[DFT-HSE06] polar orthorhombic hafnium oxide [Pca21], Mg_{Hf} defect, net spin moment: 0 μB for charge 0, 1 μB for charge -1 (remark: one charge is never the lowest (negative U); one vibration describes it poorly; from an extrapolated curve; such values missed their lab check): Huang–Rhys factor S for relaxation in charge state 0 from the geometry of charge state -1 = 41
[DFT-HSE06] 2H-aluminum nitride, Y_{Al}-Hf_{Al} pair, charge -1, spin 1, about Cs symmetry, nucleus: Al with 4 N at 1.86 to 1.93 Å, 3.05 Å from the atom with the most spin (remark: the isotropic part lacks core polarization): smallest-magnitude principal value of the ²⁷Al hyperfine tensor = 16.3 MHz, aluminum-27 A-tensor principal value ranked second by magnitude = 16.3 MHz, ²⁷Al principal hyperfine constant Aii (largest in magnitude) = 18.3 MHz
[HSE06 on r2SCAN geometries] Zn2SnO4 (P4122) with 12.5% Sb substitution for Sn (1.5×10²¹ cm⁻³), regularly spaced neutral dopants, constrained to the pristine r2SCAN cell, no SO coupling (remark: not checked against measurements): electron Fermi energy (EF − Ec) with the donors replaced by host atoms and their electrons compensated by jellium = 1.439 eV
[BEEF-vdW on rev-vdW-DF2 geometries] unmodified niobium (110), ordered monolayer of the carboxylic acid C11H5F17O2 (R-COOH → RCOO* + ½ H2, R = 1H,1H,2H,2H-perfluorodecyl), 2.61 molecules/nm², 1 per cell (remark: not checked against measurements): surface work function prior to functionalisation = 4.69 eV
[vdW-DF2] SiH2I2 adsorbed on bare Cu(100), coverage 0.99 per nm², intact (remark: the same calculation in r2SCAN+rVV10 missed its lab check; at best metastable, as a reacted form is lower in r2SCAN+rVV10): E_slab+ads − E_slab − E_ads,free = -0.42 eV
[HSE06 at r2SCAN's lattice] diamond cubic Si [Fd-3m], Ga on Si's site next to interstitial Li, charge 0, C3v symmetry, atom: the defect's Li, with 1 Ga and 9 Si as neighbours: Einstein frequency along the stiffest axis (all other atoms fixed, 64-site supercell, single k-point) = 419 cm^-1
[DFT-HSE06] sphalerite (zinc sulfide), Ir_{Zn} defect: luminescence band width at 300 K for capture of an electron by the defect with charge +1 = 0.36 eV
[r2SCAN+rVV10] La on the Hf sublattice paired with a missing O atom at the 180° ferroelectric domain wall on (100) in polar orthorhombic (Pca2₁) HfO2, tetragonal pattern reversed, polar layers in register, charge +1, defect at (0, 0, 0) and (-0.25, -0.25, 0.25) in the non-polar parent cell, 3-fold O site, one defect per 51 Å² of wall (remark: not checked against measurements; uncorrected for its images' field, which can attract the wall): absolute energy difference between the two domains = 0.000 eV